Calculated properties

DFT (PBE) gives ordered HgSe₀.₅Te₀.₅ (No. 160) an atomic volume of 33.8 Å³ per atom.

rigid-ion Morse (force field) predicts that Ba3ZrTi2O9 (P4/mmm) (+3% biaxial strain in the (100) plane, other dimensions held) has an elastic strain energy of 26.96 meV per atom and a mean in-plane stress σ_∥ (positive = tensile) of 9.781 GPa.

DFT (PBE) gives ordered Ta₀.₂₅Nb₀.₇₅N (No. 187) a lattice parameter along the a axis of 2.958 Å, a unit-cell parameter c of 11.55 Å, a ρ_calc of 9.789 g/cm3, a ⟨d_NN⟩ of 2.234 Å, a shortest center-to-vertex distance in the Ta coordination polyhedron of 2.232 Å and a longest center-to-vertex distance in the Ta coordination polyhedron of 2.232 Å.

DFT (PBE) gives FePt2Ni (Cmmm) (+1% biaxial strain in the (001) plane) a mean density of states in a window of roughly ±0.4 eV centred on E_F of 1.138 states/eV per atom and a maximum atom-resolved spin moment of 3.080 Bohr magnetons.

DFT (PBEsol) predicts that ordered Mg₀.₇₅Zn₀.₂₅O (No. 65) (remark: without LO-TO splitting) has a highest-frequency Γ mode without LO–TO splitting of 557 cm-1.

r2SCAN meta-GGA predicts that Cs3NbO8 (I-42m) has a formation enthalpy of -1.54 eV per atom.

r2SCAN meta-GGA gives Sc2InAl3Mg3O12 (Cm) an atomic volume of 10.9 Å³ per atom.

PW91 gives β-HgS (F-43m) a Hill shear modulus of 15.41 GPa, an isotropic Young's modulus in the Voigt–Reuss–Hill (VRH) scheme of 41.98 GPa, an elastic stiffness c11 of 61.45 GPa, an elastic stiffness c12 of 45.41 GPa, an elastic stiffness c44 of 23.81 GPa and a ν_VRH of 0.362. Experiment gives HgS (F-43m) a C11 of 81.3 GPa (cubic), a C12 of 62.2 GPa (cubic) and a C44 of 26.4 GPa (cubic).

HSE06@PBE gives In₂AlGaP₄ (No. 156) a calculated electronic band gap of 1.71 eV. Experiment gives Al0.25Ga0.25In0.5P (alloy, F-43m) a band gap of 2.25 eV (disordered alloy, at direct-indirect crossover composition).

DFT (PBE) gives FeCoNiPb (No. 216) a formation enthalpy of 0.33 eV per atom.

LDA+U gives Bi₂RuFeO₆ (No. 146) a magnetization M of 0.52 Bohr magnetons per atom.

PW91 predicts that AgRu₃ (No. 221) (keeping the Ru₃Rh lattice) has a calculated electronic band gap of 0.00 eV.

DFT-LDA gives Si₆GeC₅ (No. 157) a calculated electronic band gap of 1.49 eV.

DFT-LDA gives Ag₅Cu₂In₅ (No. 156) (remark: doubtful: it includes the strain energy of another functional's geometry) a formation enthalpy of 0.13 eV per atom.

MACE-MPA-0 (machine-learned potential) predicts that Sr₂CuSbO₆ (No. 225) (+1% [001] uniaxial strain) has an elastic strain energy of 0.396 meV per atom and a stress along the uniaxial loading direction (positive for tension) of 0.941 GPa.

Stillinger-Weber (force field) predicts that ordered HgS₀.₅Se₀.₅ (No. 156) (+2% [0001] uniaxial strain) has an elastic strain energy of 2.232 meV per atom and a stress along the uniaxial loading direction (positive for tension) of 1.359 GPa.